DFT results

- VO(AsO4) (space group P21/c): DFT-r2SCAN mdh* 20 mₑ, Nv at 300 K 2.2e+21 cm⁻³, energy offset between the first and second valence bands 0.00 eV
- RhPoCl (space group C2/m): r²SCAN+rVV10 mdh* 2.4 mₑ, Nv at 300 K 9.1e+19 cm⁻³, energy offset between the first and second valence bands 0.39 eV
- TlBr4 (space group C2/m): r²SCAN+rVV10 mdh* 5.9 mₑ, Nv at 300 K 3.6e+20 cm⁻³, energy offset between the first and second valence bands 0.10 eV
- Ba4Ir3O10 (space group Cmce): DFT-HSE06 mdh* 2.8 mₑ, Nv at 300 K 1.1e+20 cm⁻³
- In(SeH)Se (space group Pc): r²SCAN+rVV10 mdh* 1.3 mₑ, Nv at 300 K 3.6e+19 cm⁻³, energy offset between the first and second valence bands 0.33 eV
- LiAuI4 (space group P21/c): r²SCAN+rVV10 mdh* 3.5 mₑ, Nv at 300 K 1.7e+20 cm⁻³, energy offset between the first and second valence bands 0.00 eV
- Hg3ZrSe2Cl6 (space group P21/c): r²SCAN+rVV10 mdh* 4.0 mₑ, Nv at 300 K 2e+20 cm⁻³, energy offset between the first and second valence bands 0.00 eV
- PSeS3 (space group P21/c): r²SCAN+rVV10 mdh* 1.9 mₑ, Nv at 300 K 6.4e+19 cm⁻³, energy offset between the first and second valence bands 0.13 eV
- RhSbS4 (space group C2/m): r²SCAN+rVV10 mdh* 4.2 mₑ, Nv at 300 K 2.2e+20 cm⁻³, energy offset between the first and second valence bands 0.23 eV
- LuSCl (space group Pmmn): r²SCAN+rVV10 mdh* 2.4 mₑ, Nv at 300 K 9e+19 cm⁻³, energy offset between the first and second valence bands 0.00 eV
- MnBrCl (space group C2/m): r²SCAN+U+rVV10 mdh* 4.3 mₑ, Nv at 300 K 2.2e+20 cm⁻³, E(VB) − E(VB−1) in the spin channel of the valence-band maximum 0.00 eV
- IrBrCl2 (space group Cm): r²SCAN+rVV10 mdh* 4.3 mₑ, Nv at 300 K 2.3e+20 cm⁻³, energy offset between the first and second valence bands 0.05 eV
- SrIn2Cl4 (space group C2/m): r²SCAN+rVV10 mdh* 3.4 mₑ, Nv at 300 K 1.6e+20 cm⁻³, energy offset between the first and second valence bands 0.76 eV
- Y2BiGaS6 (space group P21/m): r²SCAN+rVV10 mdh* 1.8 mₑ, Nv at 300 K 6.2e+19 cm⁻³, energy offset between the first and second valence bands 0.17 eV
- C6H16Br4Cu2N2 (space group P21/c): r²SCAN+rVV10 mdh* 13 mₑ, Nv at 300 K 1.1e+21 cm⁻³, energy offset between the first and second valence bands 0.00 eV
- Cr3H9S2O15 (space group P1): r²SCAN+U+rVV10 mdh* 18 mₑ, Nv at 300 K 2e+21 cm⁻³, E(VB) − E(VB−1) in the spin channel of the valence-band maximum 0.01 eV
- ordered TlOBr0.5Cl0.5 (space group Pmm2): r²SCAN+rVV10 mdh* 7.1 mₑ, Nv at 300 K 4.7e+20 cm⁻³, energy offset between the first and second valence bands 0.00 eV
- AgB2AsO6 (space group C2/c): r²SCAN+rVV10 mdh* 10 mₑ, Nv at 300 K 8.4e+20 cm⁻³, energy offset between the first and second valence bands 0.52 eV
- ordered SnSe1.5S0.5 (space group P-1): r²SCAN+rVV10 mdh* 5.4 mₑ, Nv at 300 K 3.1e+20 cm⁻³, energy offset between the first and second valence bands 0.01 eV
- CdSnCl4 (space group P2/m): r²SCAN+rVV10 mdh* 3.9 mₑ, Nv at 300 K 1.9e+20 cm⁻³, energy offset between the first and second valence bands 1.38 eV
- C2H8BiGeNS4 (space group P21): r²SCAN+rVV10 mdh* 7.2 mₑ, Nv at 300 K 4.8e+20 cm⁻³, energy offset between the first and second valence bands 0.02 eV
- InIrCl6 (space group C2): r²SCAN+rVV10 mdh* 6.0 mₑ, Nv at 300 K 3.7e+20 cm⁻³, energy offset between the first and second valence bands 0.10 eV
- ZrGe2F8 (space group C2/m): r²SCAN+rVV10 mdh* 4.7 mₑ, Nv at 300 K 2.5e+20 cm⁻³, energy offset between the first and second valence bands 0.43 eV
- Ag2PbF6 (space group P-1): r²SCAN+rVV10 mdh* 8.7 mₑ, Nv at 300 K 6.4e+20 cm⁻³, E(VB) − E(VB−1) in the spin channel of the valence-band maximum 0.01 eV